Within PBEsol on r2SCAN+rVV10 geometries, a ferroelectric Pca2_1 Hf0.5Zr0.5O2(001) film sandwiched between W(110) electrodes under short-circuit conditions (8 cation planes thick, ordered alloy, bcc W strained to fit the film, abrupt single-domain model, polarization relative to cubic fluorite, Ti replacing the metal in the top electrode's first plane, P pointing toward the top interface) (remark: not checked against measurements; a band edge is near the Fermi level in r2SCAN+rVV10, so carriers may spill into the film) is found to have an internal electric field along the film normal (positive along the polarization) of -5.1 MV/cm.